formula & space group & case & functional & result \\
\hline
monoclinic Sc$_{4}$InN$_{5}$ & No. 12 & +1.6% uniaxial strain parallel to [001] & PBEsol & lattice constant a 10.56 Å; lattice constant b 3.189 Å; lattice constant c 7.925 Å; density 5.227 g/cm³; mean distance to the nearest neighbour 2.219 Å; shortest distance from In to its first shell of neighbours 2.322 Å \\
Mn2PtPd & Pmmm & - & PBEsol & volume 14 Å³ per atom \\
hexagonal BiVSe$_{4}$ & No. 187 & sheared by +4.5% between the [11$\bar{2}$0] and [0001] axes & PBE+D3(BJ) & net magnetic moment 0.2 μB per atom \\
cubic Ba$_{2}$SnPbO$_{6}$ & No. 225 & under biaxial strain of +2% in the (001) plane & PET-MAD-S 1.6+D3(BJ) (machine-learned potential) & volume 15 Å³ per atom \\